SiH3(NiPr2) bound to hydroxylated monoclinic HfO2(-111), areal OH densities: terminal 2.3/nm², bridging 2.3/nm², molecularly adsorbed at 0.76 per nm² by ωB97M-V//r2SCAN+rVV10 (remark: not checked against measurements) -> adsorption energy (negative if bound) -1.01 eV
Zr(NMe2)4 adsorbed on bare W(110), molecularly adsorbed at 0.88 per nm² by vdW-DF2 (remark: the same calculation in r2SCAN+rVV10 missed its lab check; at best metastable, as a reacted form is lower in r2SCAN+rVV10) -> adsorption energy (negative if bound) -1.97 eV
AlMe2(OiPr) adsorbed on bare NiSi(010), in the setting Pnma, whose b is the shortest axis, coverage 0.44 per nm², intact by rev-vdW-DF2 (remark: not checked against measurements; the thin slab distorts; counts from the monomer, though the vapour can be largely dimers; the surface is metastable, as it has a lower form; at best metastable, as a reacted form is lower in r2SCAN+rVV10) -> adsorption energy (negative if bound) -2.34 eV
NH3 adsorbed on InP(100)-(2×2), ending in P dimers with one H each, coverage 0.72 per nm², intact by HSE06-D3//r2SCAN+rVV10 (remark: not checked against measurements) -> adsorption energy (negative if bound) -0.48 eV
SiH(NMe2)3 adsorbed on Ir(111), with a quarter layer of O in fcc hollows (2×2), molecularly adsorbed at 0.98 per nm² by r2SCAN+rVV10 (remark: not checked against measurements; at best metastable, as a reacted form is lower in r2SCAN+rVV10) -> adsorption energy (negative if bound) -2.11 eV
RuCl4 adsorbed on Ru/Si-terminated CsCl-type RuSi(110) by rev-vdW-DF2 (remark: this method missed its lab check) -> adsorption energy E_ads (negative = bound) -4.35 eV, formation energy w.r.t. Ru(s) + HCl(g) + H2(g) -2.43 eV
(3-dimethylaminopropyl)dimethylindium adsorbed on hydroxylated wurtzite ZnO(10-10), with 3.0 terminal OH, 3.0 bridging OH and 3.0 H2O per nm², molecularly adsorbed at 0.75 per nm² by ωB97M-V//r2SCAN+rVV10 (remark: not checked against measurements) -> adsorption energy (negative if bound) -0.83 eV
pyrrole adsorbed on bare Ge(100), with buckled dimers (p(2×2)), molecularly adsorbed at 0.78 per nm² by ωB97M-V//r2SCAN+rVV10 (remark: the same calculation in r2SCAN+rVV10 missed its lab check) -> adsorption energy (negative if bound) -1.11 eV
2,3-dimethyl-1,3-butadiene adsorbed on bare Cu(111), molecularly adsorbed at 1.14 per nm² by r2SCAN+rVV10 (remark: this method missed its lab check) -> adsorption energy (negative if bound) -1.09 eV
MeOH adsorbed on Si(100)-(2×1), with one Cl on each dimer atom, molecularly adsorbed at 0.85 per nm² by rev-vdW-DF2//r2SCAN+rVV10 (remark: not checked against measurements) -> adsorption energy (negative if bound) -0.18 eV
C2H2 on N/Ti-terminated TiN(100) by r2SCAN+rVV10//rev-vdW-DF2 (remark: the same calculation in rev-vdW-DF2 missed its lab check) -> adsorption energy E_ads (negative = bound) -0.87 eV, formation energy referenced to gas-phase CH4 and H2 4.04 eV
Hf(NEtMe)4 adsorbed on hydroxylated hexagonal La2O3(0001), with 10.0 OH per nm², molecularly adsorbed at 0.83 per nm² by RPBE-D3//r2SCAN+rVV10 (remark: not checked against measurements; one of several forms of this termination; the surface is metastable, as it has a lower form; a bond of the surface opens) -> adsorption energy (negative if bound) -1.78 eV
CO on β-Si3N4(0001) (6.0 F/nm², 6.0 NH/nm²), molecularly adsorbed at 0.67 per nm² by RPBE-D3//r2SCAN+rVV10 (remark: not checked against measurements) -> adsorption energy (negative if bound) -0.19 eV
Si2H6 adsorbed on bare cubic TaN(100), distorted, coverage 0.65 per nm², intact by rev-vdW-DF2 (remark: the same calculation in r2SCAN+rVV10 missed its lab check; distant slab atoms move, so it may depend on the cell's size; the thin slab distorts; the surface is metastable, as it has a lower form; at best metastable, as a reacted form is lower in r2SCAN+rVV10) -> adsorption energy (negative if bound) -1.29 eV
SiCl4 adsorbed on α-cristobalite SiO2(101) with 4.9 single silanols per nm², coverage 0.61 per nm², intact by CCSD(T)-corrected RPA+rSE//r2SCAN+rVV10 (remark: not checked against measurements) -> adsorption energy (negative if bound) -0.36 eV
CHF3 on 4H-SiC(0001) terminated by one OH group per surface Si atom, molecularly adsorbed at 1.02 per nm² by RPBE-D3//r2SCAN+rVV10 (remark: not checked against measurements; an idealized termination) -> adsorption energy (negative if bound) -0.20 eV
adsorbed CO2 on a bare α-Al2O3 (0001) surface, molecularly adsorbed at 0.73 per nm² by RPBE-D3//r2SCAN+rVV10 -> adsorption energy (negative if bound) -1.06 eV
RuO4 adsorbed on a free monolayer of MoS2, with one top S in 16 missing, coverage 0.72 per nm², intact by HSE06-D3//r2SCAN+rVV10 (remark: not checked against measurements; at best metastable, as a reacted form is lower in r2SCAN+rVV10) -> adsorption energy (negative if bound) -0.61 eV
Cr(CO)6 on the bare (101) surface of anatase TiO2, molecularly adsorbed at 0.86 per nm² by ωB97M-V//r2SCAN+rVV10 (remark: not checked against measurements) -> adsorption energy (negative if bound) -0.90 eV
cyclic CH2CH2CH2CHCH adsorbed on Si-terminated CoSi2(111) by rev-vdW-DF2 (remark: this method missed its lab check) -> adsorption energy E_ads (negative = bound) -0.77 eV, formation energy referenced to gas-phase CH4 and H2 4.04 eV
Br* on Hf/N-terminated HfN(100) by optB88-vdW//rev-vdW-DF2 (remark: the same calculation in rev-vdW-DF2 missed its lab check; the program warned about an electronic state) -> adsorption energy E_ads (negative = bound) -4.35 eV, formation energy referenced to gas-phase HBr and H2 -2.72 eV
acetylacetone (enol) adsorbed on GaN(0001), with OH on three in four of the top Ga atoms and H2O on the rest, molecularly adsorbed at 0.95 per nm² by RPBE-D3//r2SCAN+rVV10 (remark: not checked against measurements; the slab has an unscreened polarization field; the surface is metastable, as it has a lower form) -> adsorption energy (negative if bound) -0.57 eV
Si-terminated TiSi(210) (lattice constants b < c < a) with adsorbed SiCl3I by r2SCAN+rVV10//rev-vdW-DF2 (remark: the same calculation in rev-vdW-DF2 missed its lab check) -> adsorption energy E_ads (negative = bound) -0.84 eV, ΔE_form (ref. HCl(g), SiH4(g), HI(g), H2(g)) -3.98 eV
SiCl4* on Mo(110) by rev-vdW-DF2 (remark: this method missed its lab check) -> adsorption energy E_ads (negative = bound) -0.67 eV, formation energy referenced to gas-phase HCl, SiH4 and H2 -3.82 eV